Simulation summary

crystal & theory & remark & migration barrier of the pair of substitutional Cu and a vacancy on Ir sites (along [1-10]) [eV] & migration barrier of the pair of substitutional Cu and a vacancy on Ir sites (along [11-2]) [eV] \\
\hline
Cu diffusion along the Σ3 (111)[1-10] symmetric tilt grain boundary in fcc Ir & DFT-PBEsol & the same calculation in r2SCAN missed its lab check & 2.16 & 2.16 \\